crystal; symmetry; system; functional; result
GaZnHfMg; Pmmm; -; rVV10; "average DOS within approximately ±0.2 eV of the Fermi level 0.351 states/eV per atom; average vF 6.249 10⁵ m/s"
PdNi2Al; P4/mmm; -1.5% uniaxial strain along [001], other dimensions held; r²SCAN; "average DOS within approximately ±0.2 eV of the Fermi level 0.594 states/eV per atom; average vF 3.331 10⁵ m/s; spin polarization near EF -64.40 %; largest single-site spin moment (m_max) 0.438 μB; strain energy 2.306 meV/atom; uniaxial stress σ (positive in tension) -4.140 GPa"
InCu2Ca2; Immm; -; r²SCAN+SOC; average DOS within approximately ±0.2 eV of the Fermi level 0.394 states/eV per atom
CuRu4Ta3; Pmmm; -; SG4; average DOS within approximately ±0.2 eV of the Fermi level 0.357 states/eV per atom
Pt2PdTe3Se3; R3; -; HSE; average DOS within approximately ±0.2 eV of the Fermi level 0.276 states/eV per atom
W3Nb; Fm-3m; -; r²SCAN; "average DOS within approximately ±0.2 eV of the Fermi level 0.384 states/eV per atom; average vF 8.317 10⁵ m/s; Voigt–Reuss–Hill shear modulus 125.3 GPa; aggregate Young's modulus Y (VRH) 327.6 GPa; c11 486.8 GPa; c12 182.0 GPa"
SnTiO; P3m1; constrained to the HfSnO lattice; LDA; "average DOS within approximately ±0.2 eV of the Fermi level 0.829 states/eV per atom; average vF 3.225 10⁵ m/s"
AlB2-type ScB2; P6/mmm; +1.5% uniaxial strain along [0001]; GGA-PBEsol; "average DOS within approximately ±0.2 eV of the Fermi level 0.317 states/eV per atom; average vF 6.047 10⁵ m/s; strain energy 2.418 meV/atom; uniaxial stress σ (positive in tension) 5.417 GPa"